With DFT (r2SCAN), we obtain for oxygen interstitial (O_i) in a-In-Ga-Zn-O with In:Ga:Zn = 1:2:1 (charge 0, as a peroxide ion, with O bonded to Ga at 1.93 Å, Zn at 1.99 Å, and O bonded to Ga at 1.84 Å) (remark: a learned potential made the glass) a d_O–O of 1.465 angstrom, a largest harmonic vibrational wavenumber with only the defect atoms free to move of 924 cm-1 and a mean Bader atomic charge QB of the specified O atoms of -0.71 e.